{"formula": "rhombohedral YAlO3", "sg": "R-3c, No. 167", "case": "scandium replacing yttrium, 1 in every 8 substituted", "xc": "r2SCAN meta-GGA", "lattice constant a [Å]": 5.240, "lattice constant c [Å]": 12.68, "mean distance from the doped site to its 3 nearest neighbours [Å]": 2.141, "change in volume per atom [%]": -0.320}
{"formula": "double perovskite MgLa2HfO6", "case": "nitrogen replacing oxygen (site 1 of 3), 1 in every 24 substituted", "xc": "HSE06 hybrid DFT", "lattice constant a [Å]": 5.660, "lattice constant b [Å]": 5.792, "lattice constant c [Å]": 9.816, "mean distance from the doped site to its 2 nearest neighbours [Å]": 2.151, "change in volume per atom [%]": 0.462}
{"formula": "monoclinic CsGaSe2", "sg": "C2, No. 5", "xc": "DFT (PBEsol)", "lattice constant a [Å]": 12.80, "lattice constant b [Å]": 7.573, "lattice constant c [Å]": 6.270}
{"formula": "Hf4C3Sb", "sg": "P63/mmc", "xc": "r2SCAN meta-GGA", "lattice constant a [Å]": 3.344, "lattice constant c [Å]": 24.53}
{"formula": "Ti2Mo2CN3", "sg": "P3m1", "xc": "r2SCAN meta-GGA", "lattice constant a [Å]": 2.892, "lattice constant c [Å]": 11.03}
{"formula": "triclinic Ta2Mo9", "sg": "P-1, No. 2", "case": "niobium replacing tantalum, 1 in every 6 substituted", "xc": "r2SCAN meta-GGA", "lattice constant a [Å]": 3.175, "lattice constant b [Å]": 7.098, "lattice constant c [Å]": 8.247, "mean distance from the doped site to its 8 nearest neighbours [Å]": 2.775, "change in volume per atom [%]": 0.022}
{"formula": "tetragonal TiCo2Ni3Al4", "sg": "P4mm, No. 99", "case": "zinc replacing aluminum (site 2 of 4), 5% Zn substitution", "xc": "r2SCAN meta-GGA", "lattice constant a [Å]": 2.835, "lattice constant c [Å]": 14.79, "mean distance from the doped site to its 8 nearest neighbours [Å]": 2.467, "change in volume per atom [%]": 0.329}
{"formula": "CoPSe", "sg": "P21/c", "xc": "r2SCAN meta-GGA", "lattice constant a [Å]": 5.785, "lattice constant b [Å]": 5.572, "lattice constant c [Å]": 5.730, "density [g/cm³]": 6.283, "mean distance to the nearest neighbour [Å]": 2.257, "β of the conventional cell [°]": 104.9, "measured": "CoPSe (pyrite-type derivative, Pa-3): density = 6.29 g/cm³ (298 K, high-pressure modification, X-ray density)"}